{"compound": "trigonal YFeBr", "space_group": "P-3m1", "method": "r2SCAN+rVV10", "V/N [Å3/atom]": 23.6}
{"compound": "ThCr2Si2-type LuIr2Si2", "space_group": "I4/mmm", "system": "(112) face", "method": "r2SCAN+rVV10", "surface energy σ [J/m²]": 2.26}